{"compound": "CuAlF5", "space_group": "No. 15", "method": "r2SCAN+U+rVV10", "volume [Å³/atom]": 11.0}
{"compound": "YIrTeO6", "space_group": "No. 149", "system": "temperature: 300", "method": "Boltzmann equation in PET-MAD, on a structure that the potential relaxed and DFT didn't", "mean lattice thermal conductivity at 300 K by the Boltzmann equation in a learned potential [W/(m K)]": 9.54, "lattice thermal conductivity in its best direction at 300 K by the Boltzmann equation in a learned potential [W/(m K)]": 10.84, "lattice thermal conductivity in its worst direction at 300 K by the Boltzmann equation in a learned potential [W/(m K)]": 6.93, "ratio of the best direction's lattice thermal conductivity to the worst's at 300 K by the Boltzmann equation in a learned potential": 1.56, "mean lattice thermal conductivity with one isotope of each element at 300 K by the Boltzmann equation in a learned potential [W/(m K)]": 9.59, "mean width of the phonons, as a share of their frequency, at 300 K by the Boltzmann equation in a learned potential [%]": 1.04}
{"compound": "LiInSi", "space_group": "F-43m", "system": "carriers: holes", "method": "PBEsol, with the gap widened to HSE06's", "electronic permittivity with the gap widened to HSE06's": 19.5, "static permittivity with the gap widened to HSE06's": 25.4}
{"compound": "ordered Cd0.8Zn0.2S", "space_group": "No. 82", "method": "r2SCAN+rVV10", "volume [Å³/atom]": 23.8}
{"compound": "Bi2O3 (bismuth oxide)", "space_group": "No. 167", "method": "HSE06", "net moment [μB/atom]": 0.00}
{"compound": "CaV2O6", "space_group": "C2/m", "method": "DD-r2SCANH", "theoretical band gap [eV]": 4.81}
{"compound": "Al2WSiON4", "space_group": "No. 156", "method": "r2SCAN+rVV10", "shear modulus [GPa]": 88, "Young's modulus [GPa]": 218}
{"compound": "Pb2HfTiO6", "space_group": "No. 160", "method": "HSE06, of the electrons alone, at long wavelengths", "birefringence": 0.072, "refractive index": 2.374}
{"compound": "CuWMoO7", "space_group": "No. 2", "method": "HSE06, on the structure from r2SCAN, of the electrons alone, at long wavelengths", "refractive index": 2.185, "birefringence": 0.217}
{"compound": "TiO2 (titanium dioxide)", "space_group": "No. 12", "system": "temperature: 300", "experimental value": "TiO2 (rutile, P42/mnm): thermal conductivity 8.4 W/(m K) (300 K)", "method": "Boltzmann equation in r2SCAN", "mean lattice thermal conductivity at 300 K by the Boltzmann equation in r2SCAN [W/(m K)]": 7.06, "lattice thermal conductivity in r2SCAN at 300 K in the worst direction [W/(m K)]": 3.53, "ratio of the lattice thermal conductivity in r2SCAN at 300 K in the best direction to that in the worst": 2.8, "mean width of the phonons, as a share of their frequency, in r2SCAN at 300 K [%]": 2.8, "share of the lattice thermal conductivity that is tunnelling between modes at 300 K by the Boltzmann equation in r2SCAN [%]": 9.27}
{"compound": "MgVO2", "space_group": "No. 227", "method": "r2SCAN+U", "theoretical band gap [eV]": 2.33}
{"compound": "Al2HfTi2O9", "space_group": "R-3c", "method": "r2SCAN", "net moment [μB/atom]": 0.00}
{"compound": "Bi2MnO4", "space_group": "No. 130", "method": "r2SCAN+U", "largest atomic moment [μB]": 4.00, "magnetisation [T]": 0.00, "lead of parallel spins over the best other order [meV per magnetic atom]": -82}
{"compound": "Li3MgNiO2F3", "space_group": "P4/nmm", "method": "r2SCAN", "net moment [μB/atom]": 0.00}
{"compound": "Bi8Te", "space_group": "Pnma", "method": "vdW-DF3-opt2", "volume [Å³/atom]": 35.2}
{"compound": "RbLuF4", "space_group": "No. 62", "method": "r2SCAN", "remark": "without LO-TO splitting", "top optical phonon [cm-1]": 460}
{"compound": "pseudobrookite Sc2TiO5", "system": "temperature: 300, carriers: holes, doping: 19", "method": "AMSET in r2SCAN", "mobility of holes at 300 K by AMSET [cm²/(V s)]": 21, "Seebeck coefficient with 10¹⁹ holes per cm³ at 300 K by AMSET [μV/K]": 368, "peak power factor with holes at 300 K by AMSET [μW/(cm K²)]": 13.2}
{"compound": "CuIn3Se5", "space_group": "No. 1", "experimental value": "CuIn3Se5 (phase not stated): band gap 1.23 eV", "method": "DD-r2SCANH with spin-orbit coupling", "theoretical band gap [eV]": 1.19}
{"compound": "Mg2SiO4", "space_group": "Fd-3m", "system": "temperature: 300", "experimental value": "Mg2SiO4 (forsterite, Pnma): thermal conductivity 3 W/(m K) (ceramic, 298 K)", "method": "r2SCAN", "lattice thermal conductivity along c at 300 K by the Boltzmann equation in r2SCAN [W/(m K)]": 33.18, "ratio of the lattice thermal conductivity to the linear expansion at 300 K in r2SCAN [MW/m]": 5.02}
{"compound": "Cr2SiO5", "space_group": "No. 141", "system": "compare: mixture", "method": "RPBE against the same mixture relaxed again", "energy in RPBE above the mixture of its competing phases [meV per atom]": 19}
{"compound": "ZnS", "space_group": "Pa-3", "experimental value": "ZnS (sphalerite, F-43m): formation enthalpy -205.98 kJ/mol (298.15 K)", "method": "HSE06", "energy of formation [eV/atom]": -0.81}
{"compound": "LiGaGe2Si5As2", "space_group": "No. 8", "method": "r2SCAN+rVV10", "volume [Å³/atom]": 20.7}
{"compound": "Pt2Al", "space_group": "I4/mmm", "method": "r2SCAN", "theoretical band gap [eV]": 0.00}
{"compound": "Ta3MoTc3", "space_group": "Cmmm", "method": "r2SCAN", "shear modulus [GPa]": 138, "Young's modulus [GPa]": 355}